Computed values

potassium barium phosphide (KBaP) (F-43m, #216) (biaxial ε_∥ = +1.2%, (110) plane) was studied in rSCAN, where its calculated E_g equals 1.31 eV.
Within PBEsol+D3(BJ), CaBeAsH (P3m1) is found to have an average volume per atom of 13.5 Å^3/atom.
orthorhombic BaSiO₃ (P = 6 GPa) was studied in DFT (PBEsol), where its average volume per atom equals 14.5 Å^3/atom.
HgSn₃STe₃ (R3m, #160) was studied in MACE-MPA-0 (machine-learned potential), where its average volume per atom equals 29.7 Å^3/atom.
Nb₂MoIr₃Co₆ intermetallic (Pmmm, #47) (biaxial ε_∥ = +1.2%, (001) plane) was studied in r2SCAN meta-GGA (remark: doubtful: the cells may be in different spin or electronic states, so their differences needn't come from the stated change), where its magnetization M equals 0.28 μB per atom.
Within LDA+SOC, beta-Ni₄Mo is found to have a density of electronic states g(E) within roughly 0.2 eV on either side of the Fermi level of 1.023 states/eV per atom.
C₁₂H₁₂Br₂Cl₂AuN₂ (P-1, #2) was studied in DFT-LDA, where its density of electronic states g(E) within roughly 0.4 eV on either side of the Fermi level equals 0.091 states/eV per atom.
Within DFT-LDA, NbCo intermetallic (P2/m, #10) is found to have a density of electronic states g(E) within roughly 0.2 eV on either side of the Fermi level of 1.182 states/eV per atom.
Within DFT (PBEsol), magnesium tin telluride (Mg₄SnTe₅) (Imm2, #44) is found to have an average electron effective mass of 0.63 mₑ.
Pd₃TeSSe₄ (P3m1, #156) (biaxial ε_∥ = +1.5%, (0001) plane) was studied in rev-vdW-DF2, where its average volume per atom equals 20.4 Å^3/atom.
Within LAK, Sn₂Sb₂Te₅ (P-3m1, #164) (remark: doubtful: the gap is so narrow that the bands may be inverted) is found to have an average electron effective mass of 0.09 mₑ.
Cd₂Zn₂SSe₂Te (Amm2, #38) was studied in B1WC, where its calculated E_g equals 1.26 eV.
ordered Ba₀.₅Ca₀.₅Pb₂ (Pnma, #62) (biaxial ε_∥ = +4.5%, (010) plane) was studied in r2SCAN meta-GGA, where its density of electronic states g(E) within roughly 0.4 eV on either side of the Fermi level equals 0.500 states/eV per atom, its E_strained − E_unstrained equals 21.72 meV/atom and its mean in-plane stress (negative in compression) equals 1.906 GPa.
HfZrPt₂Pd₄ intermetallic (P4/mmm, #123) (+1.6% (110) biaxial strain, out-of-plane dimension fixed) was studied in AM05, where its calculated E_g equals 0.00 eV.
Within r2SCAN meta-GGA, Ge5Si5C4 (R3m) (at 4 GPa) is found to have a lattice parameter a of 3.375 angstrom, a cell length c of 62.45 angstrom, a mass density of 4.460 g/cm^3, a mean distance to the closest neighbouring atom of 2.021 angstrom, a shortest Ge–neighbor distance in the first coordination shell of 1.963 angstrom and a longest center-to-vertex distance in the Ge coordination polyhedron of 2.350 angstrom.
Within r2SCAN meta-GGA, tantalum molybdenum carbide (Ta₂Mo₄C₃) (C2/m, #12) (biaxial ε_∥ = -1.6%, (001) plane) is found to have a longest center-to-vertex distance in the C coordination polyhedron of 2.156 angstrom and a strain perpendicular to the (001) plane of 1.322 %.
Within DFT (PBEsol), Ag3Zn8 (C2/m) is found to have an average volume per atom of 14.6 Å^3/atom.
LuYCl₂Br₄ (C2, #5) was studied in HSE06+BSE (remark: doubtful), where its binding energy of the lowest zero-momentum exciton equals 1.391 eV, its optical gap (lowest bright exciton) equals 4.207 eV and its index of refraction at 589 nm (excitons included) equals 1.917.
Within rSCAN, MgRh₄Al₃ intermetallic (Cmmm, #65) (biaxial ε_∥ = +1.5%, (001) plane) is found to have a density of electronic states g(E) within roughly 0.2 eV on either side of the Fermi level of 0.177 states/eV per atom.
zirconium nitride (Zr₄N₃) (Cmmm, #65) (+2.4% (001) biaxial strain, out-of-plane dimension fixed) was studied in DFT (PBEsol), where its density of electronic states g(E) within roughly 0.2 eV on either side of the Fermi level equals 0.423 states/eV per atom, its E_strained − E_unstrained equals 23.21 meV/atom and its mean in-plane stress (negative in compression) equals 10.97 GPa.
Within PET-MAD-S 1.6 (machine-learned potential), In₅AsAlP₇ (R3m, #160) is found to have an E_form of -0.29 eV/atom.
titanium gallium silicide (Ti₆GaSi) (P-6m2, #187) was studied in TM, where its density of electronic states g(E) within roughly 0.2 eV on either side of the Fermi level equals 0.696 states/eV per atom.
Within r2SCAN+rVV10, Ga₂Se₂S (Cm, #8) (constrained to the Sb₂Se₂S lattice) (remark: doubtful: a control may not isolate what it is meant to, or may not be quite as described) is found to have an average electron effective mass of 0.13 mₑ.
Within DFT (PBEsol), AlZn₂PN₄ (I-4, #82) is found to have a θ_D from elastic constants of 718.4 K.